Simulation summary

r2SCAN with HSE06 band edges gives the point defect Vac_Sr in orthorhombic Sr5CaAl2O8F2 in Fmm2 (Wyckoff position 8d at (0.17, 0, 0.34)) (remark: further charges may be stable) an emission FWHM at 300 K for electron capture in charge state -1 of 0.75 eV.
r2SCAN+rVV10 with HSE06 band edges gives the point defect F_Se in orthorhombic Y2TeSe2 in Immm (under the most favorable growth conditions for the defect) a defect formation enthalpy with the Fermi energy at midgap of 0.78 eV.